Calculated properties

With r2SCAN+rVV10, we obtain for the Pnma BiCuS2(001)/I4/mmm SnF4(001) interface an interfacial work of separation of 0.237 J/m², a shortest interatomic distance across the interface of 2.97 Å and an interface dipole Δ of -1.55 eV. Calculations on the I41/amd Sn(100)/Pnma SrHfO3(001) interface with r2SCAN+rVV10 yield a shortest interatomic distance across the interface of 2.19 Å and an interface dipole Δ of 1.03 eV. Calculations on a vertical CF/BiITe heterostructure of monolayers with r2SCAN+rVV10 yield an E_b of 11.1 meV Å⁻² and a vdW gap width of 3.23 Å. With r2SCAN+rVV10, we obtain for a vertical MoTe2/GaS heterostructure of monolayers an E_b of 14.4 meV Å⁻², a vdW gap width of 3.73 Å and an interface dipole Δ of 0.0280 eV. With HSE06 with spin–orbit coupling, we obtain for the interface of AlxGa1−xAs (x = 0.1875) with Al0.8125Ga0.1875As0.625Sb0.375, (001) orientation, at the in-plane lattice constant of GaAs a conduction band discontinuity ΔE_c (positive if higher in Al0.8125Ga0.1875As0.625Sb0.375) of 0.0308 eV, a valence band discontinuity ΔE_v (positive if higher in Al0.1875Ga0.8125As) of -0.330 eV, a theoretical bandgap of Al0.1875Ga0.8125As of 1.53 eV and a theoretical bandgap of Al0.8125Ga0.1875As0.625Sb0.375 of 1.23 eV. With r2SCAN+rVV10, we obtain for the I4/mmm In(001)/P63/mcm Hf5Si3(10-10) interface an interfacial work of separation of 2.69 J/m², a shortest interatomic distance across the interface of 2.68 Å and a ΔΦ (In relative to Hf5Si3) of 0.236 eV. With r2SCAN+rVV10, we obtain for the Fm-3m Ag(110)/P63/mmc YSF(10-10) interface, fit 2 a shortest interatomic distance across the interface of 2.60 Å and an interface dipole Δ of 0.446 eV. Calculations on Bi3Zr on amorphous Al2O3 with r2SCAN (remark: a learned potential made the glass; this method failed a lab check: effective work function on HfO₂) yield a metal gate effective work function of 4.17 eV. With r2SCAN+rVV10, we obtain for the P42/mnm MoO2(100)/R-3 MgPdF6(01-12) interface (remark: this method failed a lab check: work of separation) an interfacial work of separation of 1.28 J/m². With r2SCAN+rVV10, we obtain for the P63/mmc BaNiO3(10-10)/I4/mmm KAgO(101) interface an interfacial work of separation of 0.654 J/m², a shortest interatomic distance across the interface of 2.67 Å and an interface dipole Δ of 0.569 eV. Calculations on the P21/m Ta2Se3(10-1)/P21/c HfO2(10-1) interface with r2SCAN+rVV10 (remark: this method failed a lab check: work of separation) yield an interfacial work of separation of 0.596 J/m². Calculations on the R3m KBrO3(11-20)/P-3m1 CaMg2As2(10-11) interface, fit 2 with r2SCAN+rVV10 yield an interfacial work of separation of 0.498 J/m², a shortest interatomic distance across the interface of 2.05 Å and an interface dipole Δ of -0.889 eV. Calculations on Ba2Ga3Ge in P3m1 with r2SCAN yield an E_form of -0.61 eV per atom. With r2SCAN+rVV10, we obtain for P63/mmc MoSe2(0001) on Fm-3m CaO(100) an interfacial work of separation of 0.404 J/m², a shortest interatomic distance across the interface of 3.22 Å and an interface dipole Δ of 0.402 eV. Calculations on ScOBr on Bi2Se3 with HSE06 with r2SCAN's spin-orbit shift yield a theoretical bandgap of Bi2Se3 of 0.915 eV and a theoretical bandgap of ScOBr of 4.83 eV. With a dielectric-dependent hybrid with spin–orbit coupling, we obtain for the interface of β-Ga2O3 with β-(InxGa1−x)2O3 (x = 0.125), (−201) orientation, at the in-plane lattice constant of β-AlIn0.25Ga0.75O3 a conduction band discontinuity ΔE_c (positive if higher in β-In0.25Ga1.75O3) of -0.0460 eV, a theoretical bandgap of β-Ga2O3 of 5.10 eV and a theoretical bandgap of β-In0.25Ga1.75O3 of 4.90 eV.